First-principles data

Ca,Mo-codoped polar orthorhombic HfO$_{2}$ (Pca2₁) with 6.25% Ca and 6.25% Mo on the cation sites (fully relaxed at zero stress, one Hf$_{28}$Ca$_{2}$Mo$_{2}$O$_{64}$ special quasirandom structure, uniform switching path that exchanges the polar and spacer layers) was studied in LDA (remark: not checked against measurements; the band's highest image may be no saddle; another path to the same state is lower), where its switching barrier equals 110.1 meV per formula unit.
The F-Al pair (FO–AlZr) in baddeleyite (zirconium dioxide) (defect charge 0, O site with CN = 3, host d(O–Zr) = 2.05–2.16 Å) was studied in r2SCAN (remark: such values missed their lab check), where its initial-state O 1s binding-energy shift from the perfect crystal (one atom 5.3 Å from the defect's centre) equals -0.16 eV.
Within LAK on r2SCAN geometries, a Ga atom (bonded to 5 O at 1.90 to 2.00 Å) in amorphous phase of InGaZnO$_{4}$ (270 K/ps quench) (undefected host, quenched structure no. 8) (remark: such values missed their lab check; a learned potential made the glass) is found to have a quadrupole coupling C_Q of ⁷¹Ga of 16.1 MHz.
the reaction NbH3Cp2(g) + 2 SiH4(g) → NbSi2(s) + 5 C2H2(g) + 11/2 H2(g) was studied in RPBE//rev-vdW-DF2 (remark: this method missed its lab check, putting depositions too far uphill), where its electronic reaction energy equals 8.86 eV, its reaction free energy with each gas at 1 bar (200 °C) equals 3.10 eV, its reaction free energy with each gas at 1 bar (300 °C) equals 2.03 eV and its reaction free energy with each gas at 1 bar (400 °C) equals 0.94 eV.